Simulation summary

According to DFT-r2SCAN, Si-wadeite (K<sub>2</sub>Si<sub>4</sub>O<sub>9</sub>) has a rms displacement at 298 K (K, c) of 0.113 Å, a rms displacement at 298 K (K, perpendicular to c) of 0.117 Å, a rms displacement at 298 K (Si, c) of 0.062 Å, a rms displacement at 298 K (Si, perpendicular to c) of 0.062 Å, a rms displacement at 298 K (O, c) of 0.094 Å and a rms displacement at 298 K (O, perpendicular to c) of 0.085 Å.
According to r2SCAN+U, TiVO<sub>3</sub> in R-3, No. 148 has a rms displacement at 298 K (Ti, c) of 0.063 Å, a rms displacement at 298 K (Ti, perpendicular to c) of 0.062 Å, a rms displacement at 298 K (V, c) of 0.059 Å, a rms displacement at 298 K (V, perpendicular to c) of 0.062 Å, a rms displacement at 298 K (O, c) of 0.072 Å and a rms displacement at 298 K (O, perpendicular to c) of 0.070 Å.
According to DFT-r2SCAN, Ag<sub>2</sub>Sc<sub>2</sub>TiS<sub>6</sub> in P-31m, No. 162 has a rms displacement at 298 K (S, c) of 0.097 Å and a rms displacement at 298 K (S, perpendicular to c) of 0.090 Å.
According to r2SCAN+U, Na<sub>2</sub>CaVO(PO<sub>4</sub>)<sub>2</sub> in Pnma, No. 62 has a rms displacement at 298 K (O, a) of 0.087 Å, a rms displacement at 298 K (O, b) of 0.093 Å and a rms displacement at 298 K (O, c) of 0.088 Å.
At the DFT-r2SCAN level, Sc3Ni2Si3 in Cmcm shows a rms displacement at 298 K (Sc, a) of 0.076 Å, a rms displacement at 298 K (Sc, b) of 0.072 Å, a rms displacement at 298 K (Sc, c) of 0.069 Å, a rms displacement at 298 K (Ni, a) of 0.070 Å, a rms displacement at 298 K (Ni, b) of 0.077 Å and a rms displacement at 298 K (Ni, c) of 0.089 Å.
At the DFT-r2SCAN level, Ta2C in Pnma shows a rms displacement at 298 K (Ta, a) of 0.046 Å, a rms displacement at 298 K (Ta, b) of 0.049 Å, a rms displacement at 298 K (Ta, c) of 0.046 Å, a rms displacement at 298 K (C, a) of 0.056 Å, a rms displacement at 298 K (C, b) of 0.056 Å and a rms displacement at 298 K (C, c) of 0.059 Å.
According to DFT-r2SCAN, Sr<sub>3</sub>(BO<sub>3</sub>)As in P6<sub>3</sub>/mmc, No. 194 has a rms displacement at 298 K (Sr, c) of 0.093 Å, a rms displacement at 298 K (Sr, perpendicular to c) of 0.089 Å, a rms displacement at 298 K (B, c) of 0.093 Å, a rms displacement at 298 K (B, perpendicular to c) of 0.070 Å, a rms displacement at 298 K (As, c) of 0.088 Å and a rms displacement at 298 K (As, perpendicular to c) of 0.098 Å.
At the r2SCAN+rVV10 level, Ga2AlTe3 in C2/m shows a rms displacement at 298 K (Ga, a) of 0.139 Å, a rms displacement at 298 K (Ga, b) of 0.121 Å, a rms displacement at 298 K (Ga, c) of 0.132 Å, a rms displacement at 298 K (Al, a) of 0.128 Å, a rms displacement at 298 K (Al, b) of 0.118 Å and a rms displacement at 298 K (Al, c) of 0.126 Å.
At the r2SCAN+rVV10 level, Sn<sub>2</sub>WO<sub>5</sub> in P2<sub>1</sub>/c, No. 14 shows a rms displacement at 298 K (O, a) of 0.117 Å, a rms displacement at 298 K (O, b) of 0.120 Å and a rms displacement at 298 K (O, c) of 0.107 Å.
At the DFT-r2SCAN level, Sr<sub>2</sub>SnSe<sub>3</sub>F<sub>2</sub> in Pnma, No. 62 shows a rms displacement at 298 K (Se, a) of 0.107 Å, a rms displacement at 298 K (Se, b) of 0.131 Å, a rms displacement at 298 K (Se, c) of 0.108 Å, a rms displacement at 298 K (F, a) of 0.113 Å, a rms displacement at 298 K (F, b) of 0.108 Å and a rms displacement at 298 K (F, c) of 0.111 Å.
According to r2SCAN+rVV10, RbK2TlI4 in P2/m has a rms displacement at 298 K (Tl, a) of 0.196 Å, a rms displacement at 298 K (Tl, b) of 0.192 Å, a rms displacement at 298 K (Tl, c) of 0.196 Å, a rms displacement at 298 K (I, a) of 0.189 Å, a rms displacement at 298 K (I, b) of 0.180 Å and a rms displacement at 298 K (I, c) of 0.189 Å.
At the DFT-r2SCAN level, Li3BN2 in P21/c shows a rms displacement at 298 K (N, a) of 0.092 Å, a rms displacement at 298 K (N, b) of 0.103 Å and a rms displacement at 298 K (N, c) of 0.107 Å.
At the DFT-r2SCAN level, MgSiO<sub>3</sub> in Pbcn, No. 60 shows a rms displacement at 298 K (O, a) of 0.077 Å, a rms displacement at 298 K (O, b) of 0.088 Å and a rms displacement at 298 K (O, c) of 0.077 Å.
According to r2SCAN+rVV10, AgInGeSe<sub>4</sub> in I-4, No. 82 has a rms displacement at 298 K (Se, c) of 0.139 Å and a rms displacement at 298 K (Se, perpendicular to c) of 0.126 Å.
According to r2SCAN+rVV10, kesterite Ag<sub>2</sub>ZnSnTe<sub>4</sub> has a rms displacement at 298 K (Ag, c) of 0.178 Å, a rms displacement at 298 K (Ag, perpendicular to c) of 0.179 Å, a rms displacement at 298 K (Zn, c) of 0.141 Å, a rms displacement at 298 K (Zn, perpendicular to c) of 0.148 Å, a rms displacement at 298 K (Sn, c) of 0.116 Å and a rms displacement at 298 K (Sn, perpendicular to c) of 0.123 Å.
At the r2SCAN+U level, In<sub>2</sub>VO<sub>5</sub> in Pna2<sub>1</sub>, No. 33 shows a rms displacement at 298 K (O, a) of 0.083 Å, a rms displacement at 298 K (O, b) of 0.079 Å and a rms displacement at 298 K (O, c) of 0.074 Å.
According to r2SCAN+U, orthorhombic LuMnO<sub>3</sub> has a rms displacement at 298 K (Lu, a) of 0.062 Å, a rms displacement at 298 K (Lu, b) of 0.073 Å, a rms displacement at 298 K (Lu, c) of 0.068 Å, a rms displacement at 298 K (Mn, a) of 0.068 Å, a rms displacement at 298 K (Mn, b) of 0.060 Å and a rms displacement at 298 K (Mn, c) of 0.060 Å.
At the r2SCAN+U level, Y3VO6 in Cmc21 shows a rms displacement at 298 K (Y, a) of 0.070 Å, a rms displacement at 298 K (Y, b) of 0.066 Å, a rms displacement at 298 K (Y, c) of 0.067 Å, a rms displacement at 298 K (V, a) of 0.070 Å, a rms displacement at 298 K (V, b) of 0.068 Å and a rms displacement at 298 K (V, c) of 0.063 Å.
According to DFT-r2SCAN, CoGa2Se4 in I-4 has a rms displacement at 298 K (Co, c) of 0.104 Å, a rms displacement at 298 K (Co, perpendicular to c) of 0.099 Å, a rms displacement at 298 K (Ga, c) of 0.098 Å, a rms displacement at 298 K (Ga, perpendicular to c) of 0.102 Å, a rms displacement at 298 K (Se, c) of 0.100 Å and a rms displacement at 298 K (Se, perpendicular to c) of 0.099 Å.
According to r2SCAN+rVV10, VWSe<sub>2</sub>S<sub>2</sub> in P-6m2, No. 187 has a rms displacement at 298 K (S, c) of 0.081 Å and a rms displacement at 298 K (S, perpendicular to c) of 0.073 Å.
According to r2SCAN+rVV10, NaInBr<sub>4</sub> in P2<sub>1</sub>2<sub>1</sub>2<sub>1</sub>, No. 19 has a rms displacement at 298 K (Na, a) of 0.210 Å, a rms displacement at 298 K (Na, b) of 0.210 Å, a rms displacement at 298 K (Na, c) of 0.259 Å, a rms displacement at 298 K (In, a) of 0.150 Å, a rms displacement at 298 K (In, b) of 0.169 Å and a rms displacement at 298 K (In, c) of 0.171 Å.
At the DFT-r2SCAN level, SrCaCr<sub>2</sub>O<sub>8</sub> in I-4m2, No. 119 shows a rms displacement at 298 K (O, c) of 0.106 Å and a rms displacement at 298 K (O, perpendicular to c) of 0.138 Å.
According to DFT-r2SCAN, Sr<sub>6</sub>AlIr<sub>2</sub>O<sub>12</sub> in C2/m, No. 12 has a rms displacement at 298 K (Ir, a) of 0.047 Å, a rms displacement at 298 K (Ir, b) of 0.048 Å, a rms displacement at 298 K (Ir, c) of 0.053 Å, a rms displacement at 298 K (O, a) of 0.090 Å, a rms displacement at 298 K (O, b) of 0.090 Å and a rms displacement at 298 K (O, c) of 0.087 Å.
According to DFT-r2SCAN, double perovskite Ca<sub>2</sub>LuNbO<sub>6</sub> has a rms displacement at 298 K (Ca, a) of 0.085 Å, a rms displacement at 298 K (Ca, b) of 0.080 Å, a rms displacement at 298 K (Ca, c) of 0.091 Å, a rms displacement at 298 K (Lu, a) of 0.064 Å, a rms displacement at 298 K (Lu, b) of 0.061 Å and a rms displacement at 298 K (Lu, c) of 0.065 Å.
According to DFT-r2SCAN, FePt<sub>2</sub>O<sub>6</sub> in P-31m, No. 162 has a rms displacement at 298 K (Fe, c) of 0.076 Å, a rms displacement at 298 K (Fe, perpendicular to c) of 0.074 Å, a rms displacement at 298 K (Pt, c) of 0.057 Å, a rms displacement at 298 K (Pt, perpendicular to c) of 0.050 Å, a rms displacement at 298 K (O, c) of 0.076 Å and a rms displacement at 298 K (O, perpendicular to c) of 0.072 Å.
At the r2SCAN+U level, Sr2NiRhO6 in I4/m shows a rms displacement at 298 K (Sr, c) of 0.092 Å, a rms displacement at 298 K (Sr, perpendicular to c) of 0.088 Å, a rms displacement at 298 K (Ni, c) of 0.068 Å, a rms displacement at 298 K (Ni, perpendicular to c) of 0.065 Å, a rms displacement at 298 K (Rh, c) of 0.060 Å and a rms displacement at 298 K (Rh, perpendicular to c) of 0.058 Å.
At the DFT-r2SCAN level, Ba<sub>3</sub>Sc<sub>2</sub>O<sub>5</sub>S in P4/mmm, No. 123 shows a rms displacement at 298 K (S, c) of 0.156 Å and a rms displacement at 298 K (S, perpendicular to c) of 0.099 Å.
According to DFT-r2SCAN, BaSc<sub>2</sub>S<sub>4</sub> in Cmcm, No. 63 has a rms displacement at 298 K (Ba, a) of 0.079 Å, a rms displacement at 298 K (Ba, b) of 0.103 Å, a rms displacement at 298 K (Ba, c) of 0.101 Å, a rms displacement at 298 K (Sc, a) of 0.092 Å, a rms displacement at 298 K (Sc, b) of 0.089 Å and a rms displacement at 298 K (Sc, c) of 0.085 Å.
At the DFT-r2SCAN level, Cu<sub>2</sub>BeSiS<sub>4</sub> in I-42m, No. 121 shows a rms displacement at 298 K (Cu, c) of 0.101 Å, a rms displacement at 298 K (Cu, perpendicular to c) of 0.114 Å, a rms displacement at 298 K (Be, c) of 0.098 Å, a rms displacement at 298 K (Be, perpendicular to c) of 0.096 Å, a rms displacement at 298 K (Si, c) of 0.079 Å and a rms displacement at 298 K (Si, perpendicular to c) of 0.077 Å.
According to DFT-r2SCAN, AlB2-type CrB2 in P6/mmm has a rms displacement at 298 K (Cr, c) of 0.054 Å, a rms displacement at 298 K (Cr, perpendicular to c) of 0.056 Å, a rms displacement at 298 K (B, c) of 0.068 Å and a rms displacement at 298 K (B, perpendicular to c) of 0.055 Å.
At the DFT-r2SCAN level, Ca<sub>2</sub>BN<sub>2</sub>F in Pnma, No. 62 shows a rms displacement at 298 K (N, a) of 0.097 Å, a rms displacement at 298 K (N, b) of 0.103 Å, a rms displacement at 298 K (N, c) of 0.092 Å, a rms displacement at 298 K (F, a) of 0.098 Å, a rms displacement at 298 K (F, b) of 0.100 Å and a rms displacement at 298 K (F, c) of 0.106 Å.
According to r2SCAN+rVV10, ScHBrCl in P6<sub>3</sub>mc, No. 186 has a rms displacement at 298 K (Cl, c) of 0.105 Å and a rms displacement at 298 K (Cl, perpendicular to c) of 0.100 Å.